Calculated properties

reconstructed fluorinated β-Ga2O3(010) with terminal and bridging F, after replacing 2.2 O per nm² by 2 F each, reaction O(surface) + 2 HF(g) → 2 F(surface) + H2O(g), in-plane supercell area: 1.37 nm2 | rev-vdW-DF2//r2SCAN+rVV10 (remark: not checked against measurements; a rebuilt layer, which a real surface needn't reach) | mean reaction energy (from zero up to this coverage): -0.82 eV
reconstructed hydroxylated hexagonal La2O3(0001) (OH-terminated) with 2.5 OH/nm² replaced by Br, reaction OH(surface) + HBr(g) → Br(surface) + H2O(g), in-plane supercell area: 1.20 nm2 | r2SCAN+rVV10 (remark: not checked against measurements; a rebuilt layer, which a real surface needn't reach) | mean reaction energy (from 0.8 per nm² up to this coverage): -1.16 eV
bare Pd(111) following fluorine adsorption, 7.6 × 10¹⁴ cm⁻² F added, reaction HF(g) → F(surface) + 1/2 H2(g), in-plane supercell area: 0.79 nm2 | RPBE//r2SCAN+rVV10 (remark: r2SCAN+rVV10 missed its lab check; a rebuilt layer, which a real surface needn't reach; its electronic state is in doubt; r2SCAN+rVV10's magnetism here may be an artefact) | mean reaction energy (from zero up to this coverage): 0.95 eV
diamond(111), with one H on each top C atom, after adsorbing 18.3 O per nm², reaction O(g) → O(surface), in-plane supercell area: 0.88 nm2 | RPBE//r2SCAN+rVV10 (remark: r2SCAN+rVV10 missed its lab check on metals) | mean reaction energy (from zero up to this coverage): -3.82 eV
NH2-functionalized reconstructed α-cristobalite SiO2(101) after adsorbing 1.2 HCl per square nanometre, reaction HCl(g) → HCl(surface, split or whole), in-plane supercell area: 1.63 nm2 | HSE06//r2SCAN+rVV10 (remark: not checked against measurements; the surface is metastable, as it has a lower form) | mean reaction energy (from zero up to this coverage): -0.72 eV | mean reaction energy (from 0.6 per nm² up to this coverage): -0.89 eV
Ge(110):H (one H per top Ge atom) after 8.8 nm⁻² of the H is displaced by Cl, reaction H(surface) + HCl(g) → Cl(surface) + H2(g), in-plane supercell area: 1.36 nm2 | HSE06//r2SCAN+rVV10 (remark: r2SCAN+rVV10 missed its lab check on metals) | mean reaction energy (from zero up to this coverage): -0.23 eV | mean reaction energy (from 6.6 per nm² up to this coverage): 0.10 eV
initially bare anatase TiO2(001), after replacing 5.5 O per nm² by 2 Cl each, reaction O(surface) + 2 HCl(g) → 2 Cl(surface) + H2O(g), 1.28 nm² cell | HSE06//r2SCAN+rVV10 (remark: not checked against measurements; a rebuilt layer, which a real surface needn't reach; the starting surface has a lower form) | mean reaction energy (from zero up to this coverage): -1.01 eV | mean reaction energy (from 3.1 per nm² up to this coverage): -0.24 eV
bare Ir(111) following oxygen adsorption, 15.7 × 10¹⁴ cm⁻² O added, reaction O(g) → O(surface), in-plane supercell area: 0.76 nm2 | rev-vdW-DF2//r2SCAN+rVV10 (remark: r2SCAN+rVV10 missed its lab check; a rebuilt layer, which a real surface needn't reach) | mean reaction energy (from zero up to this coverage): -4.30 eV
initially bare α-Al2O3(1-102), after adsorbing 8.2 HBr per nm², reaction HBr(g) → HBr(surface, split or whole), 1.22 nm² cell | HSE06//r2SCAN+rVV10 (remark: not checked against measurements; a rebuilt layer, which a real surface needn't reach) | mean reaction energy (from zero up to this coverage): -1.17 eV | mean reaction energy (from 6.6 per nm² up to this coverage): -0.29 eV
GaN(10-10) with F singly capping each top Ga and H singly capping each top N, after replacing 3.0 N per nm² with 3 F each, reaction N(surface) + 3/2 F2(g) → 3 F(surface) + 1/2 N2(g), in-plane supercell area: 0.99 nm2 | r2SCAN+rVV10 (remark: not checked against measurements; a rebuilt layer, which a real surface needn't reach) | mean reaction energy (from zero up to this coverage): -9.21 eV
4H polytype SiC(11-20), adsorbed O coverage 14.9 nm⁻² on the initially clean surface, reaction 1/2 O2(g) → O(surface), in-plane supercell area: 1.07 nm2 | r2SCAN+rVV10 (remark: this method missed its lab check on metals; a lower structure may exist; a rebuilt layer, which a real surface needn't reach) | mean reaction energy (from zero up to this coverage): -3.98 eV | mean reaction energy (from 7.5 per nm² up to this coverage): -3.54 eV
hydroxylated tetragonal SrTiO3(001) surface with SrO termination in reconstructed form, carrying OH that bridge two Sr and lattice OH, after 1.7 OH per nm² were exchanged for Br, reaction OH(surface) + HBr(g) → Br(surface) + H2O(g), in-plane supercell area: 1.21 nm2 | r2SCAN+rVV10 (remark: not checked against measurements) | mean reaction energy (from zero up to this coverage): -1.22 eV | mean reaction energy (from 0.8 per nm² up to this coverage): -1.16 eV
restructured form of adsorbate-free C54-TiSi2(001) after adsorbing 15.3 F per nm², reaction 1/2 F2(g) → F(surface), in-plane supercell area: 1.57 nm2 | r2SCAN+rVV10 (remark: not checked against measurements; a rebuilt layer, which a real surface needn't reach) | mean reaction energy (from zero up to this coverage): -4.41 eV | mean reaction energy (from 11.5 per nm² up to this coverage): -4.37 eV
clean rutile SnO2(110) surface after O → 2 F exchange at 0.8 O sites per nm², reaction O(surface) + 2 HF(g) → 2 F(surface) + H2O(g), in-plane supercell area: 1.29 nm2 | RPA@PBEsol//r2SCAN+rVV10 (remark: not checked against measurements; sensitive to the slab's thickness) | mean reaction energy (from zero up to this coverage): -1.86 eV
initially bare monoclinic WO3 (001) surface at a HF coverage of 0.9 nm⁻², reaction HF(g) → HF(surface, split or whole), in-plane supercell area: 1.08 nm2 | rev-vdW-DF2//r2SCAN+rVV10 (remark: not checked against measurements) | mean reaction energy (from zero up to this coverage): -0.71 eV
O-adsorbed RuAl(110) (θ = 8.0 O/nm², initially adsorbate-free surface), reaction 1/2 O2(g) → O(surface), in-plane supercell area: 1.00 nm2 | r2SCAN+rVV10 (remark: this method missed its lab check; a rebuilt layer, which a real surface needn't reach; r2SCAN+rVV10's magnetism here may be an artefact) | mean reaction energy (from 4.0 per nm² up to this coverage): -3.72 eV
initially bare Rh(100), after adsorbing 0.9 H per nm², reaction H(g) → H(surface), 1.15 nm² cell | r2SCAN+rVV10 (remark: this method missed its lab check; its electronic state is in doubt) | mean reaction energy (from zero up to this coverage): -2.98 eV
H-adsorbed GaAs(110) (θ = 11.8 H/nm², initially adsorbate-free surface), reaction H(g) → H(surface), in-plane supercell area: 1.35 nm2 | rev-vdW-DF2//r2SCAN+rVV10 (remark: r2SCAN+rVV10 missed its lab check on metals; a rebuilt layer, which a real surface needn't reach) | mean reaction energy (from zero up to this coverage): -2.39 eV
H-passivated Si(111) slab, one H per top Si atom, with 2.6 HCl per square nanometre adsorbed on it, reaction HCl(g) → HCl(surface, split or whole), in-plane supercell area: 1.15 nm2 | RPA@PBEsol//r2SCAN+rVV10 (remark: r2SCAN+rVV10 missed its lab check on metals; a rebuilt layer, which a real surface needn't reach) | mean reaction energy (from zero up to this coverage): -0.53 eV
initially bare Ag(111), after adsorbing 6.9 F per nm², reaction HF(g) → F(surface) + 1/2 H2(g), 0.86 nm² cell | RPBE//r2SCAN+rVV10 (remark: r2SCAN+rVV10 missed its lab check) | mean reaction energy (from zero up to this coverage): 0.64 eV
initially bare rutile GeO2(110) surface at HF coverage of 3.7 nm⁻², reaction HF(g) → HF(surface, split or whole), in-plane supercell area: 1.07 nm2 | (RPA+rSE)@PBEsol//r2SCAN+rVV10 (remark: not checked against measurements; sensitive to the slab's thickness) | mean reaction energy (from zero up to this coverage): -1.62 eV